| crystal | space group | system | theory | remark | energy of substitution [eV] |
|---|---|---|---|---|---|
| Cu₂MnGeS₄ | I4̄2m | cadmium replacing copper, on 1 of 8 sublattice sites | r2SCAN | - | 0.51 |
| GeS₂O₈ | C2/m | fluorine replacing oxygen (site 2 of 3), on 1 of 24 sublattice sites | r2SCAN+D3(BJ) | - | 0.72 |
| Ni₉In₂Sn | P4/mmm | palladium replacing nickel (site 1 of 4), on 1 of 36 sublattice sites | PBEsol | - | -0.18 |
| HfCoSi | P4/nmm | Cu substituting for Co, 1 in 8 | PBEsol | - | 0.94 |
| tetradymite-type Sb₂SeTe₂ | - | bismuth replacing antimony, on 1 of 14 sublattice sites | r2SCAN+D3(BJ) | - | -0.36 |
| CaSnO₃ | R3̄ | scandium replacing tin, on 1 of 8 sublattice sites | PET-OMat-S (machine-learned potential) | - | -3.17 |
| Sc₂Hf₃NbN₆ | C2/m | carbon replacing nitrogen (site 1 of 2), on 1 of 18 sublattice sites | PBEsol | - | 1.79 |
| BaPtP₂ | P2/m | palladium replacing platinum, on 1 of 8 sublattice sites | OFR2 | doubtful: it includes the strain energy of another functional's geometry | 0.45 |
| Zr3Zn3N | Fd-3m | Cd substituting for Zr, 1 in 12 | r2SCAN-L | doubtful: it includes the strain energy of another functional's geometry | 2.12 |
| Li₂UN₂ | P3̄m1 | phosphorus replacing nitrogen, on 1 of 18 sublattice sites | MS-PBEl | doubtful: it includes the strain energy of another functional's geometry | 1.58 |
| alpha-Zn₃V₂O₈ | - | titanium replacing vanadium, on 1 of 4 sublattice sites | r2SCAN | - | 0.74 |
| ordered Mg₁.₅Zn₁.₅La | R3m | aluminum replacing zinc (site 1 of 3), on 1 of 12 sublattice sites | PET-OMat-S (machine-learned potential) | - | 0.17 |
| keatite (SiO₂) | - | chromium replacing silicon (site 1 of 2), on 1 of 12 sublattice sites | TM | doubtful: it includes the strain energy of another functional's geometry | 4.07 |
| NpOSe | P4/nmm | arsenic replacing selenium, on 1 of 8 sublattice sites | HSE06 | doubtful: it includes the strain energy of another functional's geometry | -1.28 |
| Sc₄Rh₇Ge₆ | Im3̄m | niobium replacing scandium, on 1 of 8 sublattice sites | r2SCAN | - | 1.90 |
| CaZn | R-3m | Li substituting for Zn, 1 in 14 | SevenNet-0 (machine-learned potential) | - | 0.60 |
| Ba₂HgO₂Br₂ | C2/m | sulfur replacing bromine, on 1 of 8 sublattice sites | PET-OMat-S (machine-learned potential) | - | 2.56 |
| LaBiO₂Te | I4mm | germanium replacing bismuth, on 1 of 5 sublattice sites | PBEsol | - | 0.97 |
| Cs₃GaP₂ | P2₁/c | mercury replacing gallium (site 1 of 2), on 1 of 8 sublattice sites | SevenNet-l3i5 (machine-learned potential) | - | 0.99 |
| NiAs-type TiSe | P63/mmc | Ag substituting for Ti, 1 in 18 | r2SCAN | - | 2.27 |
| ordered Hg₀.₇₅Zn₀.₂₅Te | R3m | indium replacing zinc, on 1 of 4 sublattice sites | r2SCAN+rVV10 | doubtful: it includes the strain energy of another functional's geometry | 0.59 |
| Ti₂Rh | I4/mmm | copper replacing titanium, on 1 of 18 sublattice sites | MACE-MPA-0 (machine-learned potential) | - | 1.04 |
| SrCuSF | P4/nmm | bromine replacing fluorine, on 1 of 8 sublattice sites | SevenNet-l3i5 (machine-learned potential) | - | 4.57 |
| Ag₂SnBiTe₄ | P2/m | antimony replacing bismuth, on 1 of 4 sublattice sites | HSE06 | - | 0.28 |